| crystal | symmetry | case | method | remark | result |
|---|---|---|---|---|---|
| monoclinic Al3Ga4N7 | Cm, No. 8 | - | GAM | - | calculated maximum gap around the Fermi energy 2.913 eV; calculated gap between the highest occupied and lowest unoccupied levels 2.913 eV |
| SrNb5O8 | P4/m | - | r2SCAN | - | unit-cell parameter a 6.566 Å; c lattice constant 4.105 Å |
| Y2PdGa2 | C2/m | (010) surface, 8.6 Å film | PBEsol | - | surface formation energy 1.47 J m-2 |
| Fe6MgGe4 | - | film with its surfaces parallel to the (0001) planes, thickness ≈ 13 Å, indices referred to the ordered cell, Pb substituted for the outermost Ge | vdW-DF-C09 | - | density of electronic states g(E) within roughly 0.2 eV on either side of the Fermi level 0.936 states/eV per atom; spin polarization near the Fermi level -46.72 %; maximum spin magnetic moment on a single atom 1.946 μ_B |
| orthorhombic TlCNS (010) surface | Pbcm, No. 57 | thickness t = 10.0 Å | PBEsol | - | electron affinity 3.72 eV |
| InAlO3 | Cmc21 | - | rev-vdW-DF2 | - | average electron effective mass 0.30 m_e |
| Mn2Rh3Sb | P-3m1 | (10-10) surface, 3.8 Å film | HSE06 | - | total magnetic moment per atom 1.72 μB per atom |
| cubic CoFeMnV (110) surface | F-43m, No. 216 | thickness t = 6.0 Å | r2SCAN | doubtful | density of electronic states g(E) within roughly 0.2 eV on either side of the Fermi level 0.516 states/eV per atom; spin polarization near the Fermi level -28.85 %; maximum spin magnetic moment on a single atom 3.594 μ_B |
| TiS2 | I41/amd | P substituting for S, 1 in 32 | PBEsol | - | substitutional energy 2.17 eV |
| orthorhombic Cu4RbFr3 | Pmmm, No. 47 | - | PET-MAD-S 1.6 (machine-learned potential) | - | average volume per atom 40.2 Å³/atom |
| monoclinic Al2CuMo4Nb | Pm, No. 6 | - | PBEsol | - | density of electronic states g(E) within roughly 0.4 eV on either side of the Fermi level 0.615 states/eV per atom |
| tetragonal PtRu2Ti3 (101) surface | P4/mmm, No. 123 | thickness t = 11.7 Å | r²SCAN+rVV10+SOC | - | density of electronic states g(E) within roughly 0.2 eV on either side of the Fermi level 0.740 states/eV per atom |
| WMoVSe6 | Cm | sheet, 1 layer | BEEF-vdW | - | electron affinity 5.38 eV |
| Sr2CaI6 | - | Se substituting for I (next to 2 Ca and 1 Sr) in a sheet, 1 in 18 | HSEsol | - | ionization potential 7.05 eV |
| TaNbC2 | R-3m | N substituting for C (next to 6 Ta), 25% N | r2SCAN | - | unit-cell parameter a 3.158 Å; c lattice constant 30.95 Å; average distance from the impurity site to the 6 nearest atoms 2.286 Å; per-atom volume change ΔV/V_0 -0.569 % |
| trigonal CoZr6Se2 | P31m, No. 157 | V_Zr (q = 0) (14-fold site), supercell size: 27 atoms | GAM | - | density of electronic states g(E) within roughly 0.4 eV on either side of the Fermi level 0.805 states/eV per atom |
| Mn3N2 | - | film with its surfaces parallel to the (101) planes, with a thickness of about 11 Å | PBEsol | not the ground state; doubtful | work function Φ 4.33 eV |
| trigonal Cd2MgSSe2 | P3m1, No. 156 | - | HSE06 | - | calculated E_g (direct) 1.791 eV; harmonic mean of the directional hole effective masses 0.543 m_e |
| orthorhombic ZnCd2SeTe2 (010) surface | Cmc2_1, No. 36 | thickness t = 3.8 Å | r2SCAN | - | electron affinity 3.39 eV |
| monoclinic TiZrMg2N4 | P2/m, No. 10 | P_N (next to 3 Mg, 1 Ti and 2 Zr), 1 in every 16 substituted | LDA | - | calculated maximum gap around the Fermi energy 0.525 eV; calculated gap between the highest occupied and lowest unoccupied levels 0.525 eV |
| Nb2Te3 | P21/m | (010) surface, 5.4 Å film | PET-OMAD-S (machine-learned potential) | - | surface formation energy 0.73 J m-2 |
| hexagonal AgBaSi (11-20) surface | P6_3/mmc, No. 194 | thickness t = 8.7 Å | HSE06 | - | work function Φ 3.14 eV |
| trigonal W3NbS5Te3 | P3m1, No. 156 | - | r²SCAN+D3(BJ)-ATM+SOC | - | density of electronic states g(E) within roughly 0.4 eV on either side of the Fermi level 0.271 states/eV per atom |
| monoclinic BiAg5Te6 | C2/m, No. 12 | Bi_Te (q = 0) (site 2 of 2), supercell size: 36 atoms | LDA | doubtful: the cells may differ in a second way, such as a distortion that only some of them made, so their differences needn't come from the stated change | density of electronic states g(E) within roughly 0.4 eV on either side of the Fermi level 0.474 states/eV per atom |